First-principles data

## CuCoIrO6 in P31c
r2SCAN+U shifted to the HSE06 gap results
refractive index at long wavelengths: 4.01
electronic permittivity: 16.1
refractive index at 589 nm: 4.02
birefringence at long wavelengths: 0.096
birefringence at 589 nm: 1.356
onset of direct absorption at 1 per μm: 1.31 eV

## AgAu2PS4 in I222
r2SCAN+rVV10 shifted to the HSE06 gap results
refractive index at long wavelengths: 2.63
electronic permittivity: 6.91
refractive index at 589 nm: 2.84
birefringence at long wavelengths: 0.192
birefringence at 589 nm: 0.301
onset of direct absorption at 1 per μm: 2.66 eV

## CaAgPdF6 in C2/c
r2SCAN shifted to the HSE06 gap results
refractive index at long wavelengths: 1.94
electronic permittivity: 3.76
refractive index at 589 nm: 2.47
birefringence at long wavelengths: 0.154
birefringence at 589 nm: 0.300
onset of direct absorption at 1 per μm: 1.83 eV

## SrCdB2O5 in C2/c
r2SCAN shifted to the HSE06 gap results
refractive index at long wavelengths: 1.73
electronic permittivity: 2.99
refractive index at 589 nm: 1.75
birefringence at long wavelengths: 0.020
birefringence at 589 nm: 0.022
Abbe number: 57

## NaAgNpCl6 in P-31c
r2SCAN+rVV10 shifted to the HSE06 gap results
refractive index at long wavelengths: 1.85
electronic permittivity: 3.44
refractive index at 589 nm: 1.91
birefringence at long wavelengths: 0.008
birefringence at 589 nm: 0.006
Abbe number: 17

## ThU4O10 in C2
r2SCAN+U shifted to the HSE06 gap results
refractive index at long wavelengths: 2.21
electronic permittivity: 4.86
refractive index at 589 nm: 2.31
birefringence at long wavelengths: 0.037
birefringence at 589 nm: 0.054
onset of direct absorption at 1 per μm: 2.71 eV

## orthorhombic NdMnO3
r2SCAN+U shifted to the HSE06 gap results
refractive index at long wavelengths: 2.31
electronic permittivity: 5.35
refractive index at 589 nm: 2.52
birefringence at long wavelengths: 0.125
birefringence at 589 nm: 0.240
onset of direct absorption at 1 per μm: 2.49 eV

## Te2BrCl in C2/m
r2SCAN+rVV10 shifted to the HSE06 gap results
refractive index at long wavelengths: 3.20
electronic permittivity: 10.3
refractive index at 589 nm: 4.22
birefringence at long wavelengths: 0.646
birefringence at 589 nm: 1.485
onset of direct absorption at 1 per μm: 1.94 eV

## LaBiSnO6 in P-31c
r2SCAN shifted to the HSE06 gap results
refractive index at long wavelengths: 1.99
electronic permittivity: 3.95
refractive index at 589 nm: 2.04
birefringence at long wavelengths: 0.053
birefringence at 589 nm: 0.056
Abbe number: 24

## C7H4S3 in C2/c
r2SCAN+rVV10 shifted to the HSE06 gap results
refractive index at long wavelengths: 2.18
electronic permittivity: 4.77
refractive index at 589 nm: 2.49
birefringence at long wavelengths: 0.199
birefringence at 589 nm: 0.257
onset of direct absorption at 1 per μm: 2.41 eV

## Al2SeSBr2 in Cm
r2SCAN+rVV10 shifted to the HSE06 gap results
refractive index at long wavelengths: 2.00
electronic permittivity: 4.00
refractive index at 589 nm: 2.05
birefringence at long wavelengths: 0.089
birefringence at 589 nm: 0.095
Abbe number: 27

## Na3Sc2UTe6 in C2/m
r2SCAN+rVV10 shifted to the HSE06 gap results
refractive index at long wavelengths: 2.76
electronic permittivity: 7.62
refractive index at 589 nm: 2.76
birefringence at long wavelengths: 0.359
birefringence at 589 nm: 0.223
onset of direct absorption at 1 per μm: 1.24 eV